Calculated properties

formula & space group & system & method & remark & ⁶⁹Ga quadrupole coupling constant [MHz] & integrated spin magnetization in the atom's Voronoi volume [electrons] \\
\hline
α-aluminium oxide & - & defect pair of a substitutional C impurity at the Al site and a substitutional Ga impurity at the Al site, charge +2, spin 1/2, about C1 symmetry, nucleus: Ga with 5 O at 1.81 to 2.12 Å, part of the defect, 4.26 Å from the atom with the most spin & DD-PBE0 on HSE06 geometries & - & 32.1 & 0.000 \\
wurtzite GaN & P63mc & In on Ga's site next to interstitial F, charge 0, spin 1/2, about C1 symmetry, nucleus: Ga with 4 N at 1.91 to 1.94 Å, 1.91 Å from the atom with the most spin & r²SCAN on HSE06 geometries & this charge is never the stable one & 13.9 & -0.002 \\
β-Ga2O3 & C2/m & Be on Ga's site next to Mg on Ga's site, charge -1, spin 1/2, on the Ga site with 4 O at a mean 1.84 Å and the Ga site with 6 O at a mean 2.00 Å, about C1 symmetry, nucleus: Ga with 4 O at 1.83 to 1.86 Å, 3.36 Å from the atom with the most spin & DD-PBE0 on HSE06 geometries & - & -17.3 & -0.001 \\